crystal, space group, system, theory, result
Cu1 Rb2 Se2 Te2 V1, #15, -, r2SCAN+rVV10, theoretical bandgap 0.89 eV
As1 Cs1 Sc2 Se2, #194, -, r2SCAN+rVV10, shear modulus 35 GPa; Young's modulus 88 GPa
(101̄0) Al1 In1 S3 surface, #169, -, r2SCAN, ionization energy 6.44 eV
(011) Mn1 N32 Nb1 Sr24 W6 surface, #8, no spin, r2SCAN, specific surface energy 0.72 J/m2
(110) Cu1 Na2 Sb1 surface, #63, -, r2SCAN+rVV10, specific surface energy 0.48 J/m2
Al2 Ba1 La2 O9 Ti1, #158, interstitial silver, "the study of a defect (r2SCAN, against HSE06's band edges)", "defect formation energy at mid-gap under the most favorable growth conditions 6.89 eV; interstitial incorporation energy of silver from its elemental phase, with the Fermi level at the centre of the band gap 6.89 eV"
VRu3Ir2, P-62m, -, PBEsol, ρ_ph(300 K) along the most conductive axis 14.59 μΩ-cm; ρ_max/ρ_min over crystal directions 1.01; phonon-limited electrical resistivity at 77 K from the Ziman formula 1.63 μΩ-cm; phonon-limited temperature coefficient of resistivity α (300 K) 0.381 % per K; τ_Drude(300 K) 14.7 fs; ħω_p (PBEsol) 4.76 eV
Co2 Cr1 N3, #44, -, r2SCAN, heat of formation -0.17 eV atom⁻¹
Sn2BiTe, R-3m, -, PBEsol, magnetic moment 0.00 Bohr magnetons per atom
B2 MgRh, -, -, r2SCAN+rVV10, heat of formation -0.44 eV atom⁻¹
Mn2 Ti1 V2, #139, -, r2SCAN, ρ 6.70 g/cm³; E_compound − E_competing phases 34 meV atom⁻¹; cohesive energy E_c 4.24 eV atom⁻¹; density of states at the Fermi level 0.82 per eV per atom
O7 Si4 Te1, #147, -, r2SCAN, ρ 2.39 g/cm³; cohesive energy E_c 6.01 eV atom⁻¹